| formula | symmetry | case | experimental value | theory | remark | result |
|---|---|---|---|---|---|---|
| anatase TiO2 co-doped with 1 Dy and 1 Ta on Ti sites per 8 formula units | - | lowest arrangement found, stress-free, space group P1, the ideal anatase cell's axes a ≤ b | - | r2SCAN+rVV10 | not checked against measurements | unit cell parameter a 3.784 Å; lattice constant b 3.844 Å; length of lattice vector c 10.100 Å; cell volume per formula unit 36.73 Å3; maximum deviation from 90° of the angles between lattice vectors 0.4 degrees |
| Be-doped wurtzite ZnO with Be on 41.7% of cation sites | - | stress-free, one quasi-random Zn28Be20O48 cell | - | DFT (PBEsol) | not checked against measurements | a lattice parameter 3.001 Å; unit-cell dimension along the c axis 4.870 Å |
| wurtzite AlN with In on 8.33% of the cation sites, with the dopants confined to every second basal plane | - | stress-free, Al44In4N48 cell | - | r2SCAN+rVV10 | not checked against measurements | a lattice parameter 3.138 Å; unit-cell dimension along the c axis 5.039 Å |
| perovskite cell of 8 CaTiO3 units with co-substitution of 1 Ti by Ga and 1 O by F | - | lowest arrangement found, stress-free, space group P1, pseudocubic axes a ≤ b ≤ c | - | DFT (PBEsol) | not checked against measurements | unit cell parameter a 3.787 Å; lattice constant b 3.802 Å; length of lattice vector c 3.836 Å; cell volume per formula unit 55.21 Å3; mean angle subtended at a shared anion by adjacent octahedral cations 153.2 degrees; maximum deviation from 90° of the angles between lattice vectors 1.2 degrees |
| wurtzite AlN with Mg on 4.17% of the cation sites and Si on 4.17% of the cation sites | - | stress-free, one quasi-random Al44Mg2Si2N48 cell | - | r2SCAN meta-GGA | not checked against measurements | a lattice parameter 3.109 Å; unit-cell dimension along the c axis 4.983 Å |
| magnesium and zirconium co-doped zinc blende AlN, 4.17 at.% Mg and 4.17 at.% Zr on the cation sublattice | - | stress-free, one quasi-random Al44Mg2Zr2N48 cell | - | r2SCAN meta-GGA | not checked against measurements | a lattice parameter 4.410 Å |
| planar-constrained hexagonal h-GaN with 16.7% of the cations replaced by Ca and 16.7% by Si | - | stress-free, one quasi-random Ga32Ca8Si8N48 cell | - | r2SCAN meta-GGA | not checked against measurements | a lattice parameter 3.391 Å; unit-cell dimension along the c axis 4.789 Å |
| β-LiAl | Fd-3m | - | a = 6.37 Å (NaTl type, 300 K) | RPBE | - | unit-cell parameter a 6.4137 Å |